## Rh3Te4(110) surface (space group C2/m, monoclinic), t_film = 7.6 Å
DFT (PBEsol) results
average nearest-neighbor distance: 2.543 Å
film thickness measured between the outermost atomic centers: 5.907 Å
minimum interatomic distance: 2.469 Å

## rock-salt HfC (space group Fm-3m)
MS2 results
volume per atom: 12 Å3/atom

## ordered Mg0.5Zn0.5O(11-20) surface (space group R3m, rhombohedral), t_film = 8.1 Å
DFT (PBEsol) results
surface energy σ: 1.2 J/m^2

## Ca3BN3(110) surface (space group P4/mmm, tetragonal), t_film = 5.1 Å
DFT-LDA results
remark: doubtful: it includes the strain energy of another functional's geometry
surface energy σ: 0.8 J/m^2

## GeSSe (space group P3m1, trigonal)
r2SCAN+rVV10 results
electronic density of states near the Fermi level (within about 0.4 eV): 0.174 states/eV per atom

## NiCu (space group Pm-3m), (110) surface, 11.8 Å film
EAM (force field) results
surface energy σ: 2.4 J/m^2

## Si (space group Ia-3), As substituting for Si, 1 in 32
PET-OMAD-S (machine-learned potential) results
substitutional energy: 0.3 eV

## CdSiS3 (space group P3m1, trigonal), ultrathin sheet, 2-layer
DFT-LDA results
remark: doubtful
work function Φ: 5.1 eV

## HfSeS (space group Cm)
PET-OMat-S+D3(BJ) (machine-learned potential) results
volume per atom: 23 Å3/atom

## tungsten disulphide (space group P6_3/mmc, hexagonal), ultrathin sheet, 2-layer
rVV10 results
hole effective mass mh* harmonically averaged over directions: 0.939 m₀

## ordered Sn0.5Ge0.5N (space group Ima2, orthorhombic)
SCAN results
computed VBM–CBM gap: 0.8 eV

## Ga4Sr(100) surface (space group I4/mmm, tetragonal), t_film = 6.6 Å
DFT (PBE) results
computed VBM–CBM gap: 0.0 eV

## La2Ti2O7 (space group Cmc21)
DFT (PBE) results
lattice parameter along the a axis: 3.896 Å
b-axis lattice constant: 25.84 Å
c: 5.688 Å

## ordered PtGe0.5Si0.5(100) surface (space group Pmn2_1, orthorhombic), t_film = 5.5 Å
DFT (PBEsol) results
surface energy σ: 1.5 J/m^2

## In2SbBi (space group P4mm, tetragonal), ultrathin sheet, 4-layer
vdW-DF-cx results
remark: doubtful
work function Φ: 4.1 eV

## Ga2AlInSb4 (space group Pmm2, orthorhombic)
DFT (PBEsol) results
E_f: -0.1 eV per atom